First-principles data

According to PBEsol, hexagonal Ti$_{2}$Co$_{3}$Ga in P6$_{3}$/mmc has a N(E) within ~0.4 eV of E$_{F}$ of 1.300 states/eV per atom.